Calculations on TaSn3Se8 (P2/m) with r2SCAN+rVV10 yield a cell volume per atom of 25.8 Å³ per atom.

Calculations on MgAlInS2Te2 (C2) with DFT-PBEsol yield an electron effective mass m* of 0.24 m₀.

Calculations on ZnMoF6 (R-3) with DFT-PBEsol yield a maximum atom-resolved spin moment of 1.685 Bohr magnetons.

Calculations on Y2FeCoGe4 (P1) with SevenNet-0 (machine-learned potential) yield an enthalpy of formation of -0.60 eV per atom.

With DFT-HSE06, we obtain for NaC (Immm) a calculated band gap E_g of 4.74 eV.

With DFT-r2SCAN, we obtain for Au2InBi2 (P6_3/mmc) (P = 6 GPa) a volumetric change of -6.580 %.

Calculations on ZrTa4Mo (Amm2) (+3% biaxial strain in the (010) plane) with DFT-r2SCAN yield a N(E) within ~0.2 eV of E_F of 1.168 states/eV per atom, a ΔE vs. the undeformed cell of 17.52 meV per atom and an avg. in-plane stress (+ = tension) of 4.787 GPa.

Calculations on FrKNaBi (P-3m1) with PET-MAD-S 1.6 (machine-learned potential) yield a cell volume per atom of 45.9 Å³ per atom.

With DFT-HSE06, we obtain for In2Al6Sb5As3 (P3m1) (remark: doubtful: it includes the strain energy of another functional's geometry) an enthalpy of formation of -0.33 eV per atom.

Calculations on Cu2VSeS3 (Cm) with r2SCAN+D3(BJ) yield a N(E) within ~0.2 eV of E_F of 0.697 states/eV per atom.

With DFT (LDA), we obtain for Cd2PtO4 (Cmmm) a calculated smallest valence-to-conduction band gap at the same k-point of 0.220 eV.

With DFT-r2SCAN, we obtain for AgAuIn4 (Amm2) a density of 9.153 g/cm^3, a nearest-neighbor distance averaged over all atoms of 2.868 Å, a lattice constant a of 13.11 Å, a b-axis lattice constant of 6.956 Å and a lattice parameter c of 12.16 Å.